When hexagonal Gd6NiTe2 (P-62m) is calculated with DFT-r2SCAN, the κ-weighted median phonon MFP (r2SCAN, BTE, 300 K) is 15.1 nm and the 4ph scattering rate Γ_4ph normalised by the total rate for heat-carrying modes at 300 K (BTE with r2SCAN force constants) is 6.3 %.
When Cu2ZnO4 (I41/amd) is calculated with DFT-r2SCAN, the volumetric mass density is 5.57 g cm⁻³, the energy relative to competing phases is 36 meV/atom and the cohesive energy per atom is 3.84 eV per atom.